Simulation summary

Calculations on Li4AuI2Cl (space group P2/m) with HSE06 yield a calculated lowest direct bandgap of 2.611 eV.
Calculations on magnesium pyrovanadate (space group C2/m) (-0.5% biaxial strain in the (100) plane) with LDA yield a calculated lowest direct bandgap of 2.673 eV.
With PBEsol, we obtain for RbTlPdF3Br (space group Pm) (-2% biaxial strain in the (001) plane) a calculated lowest direct bandgap of 1.299 eV.
Calculations on Na2SnZrS4 (space group P2/m) (on the lattice of Na2SnZrSe4) with HSE06 yield a calculated lowest direct bandgap of 1.094 eV.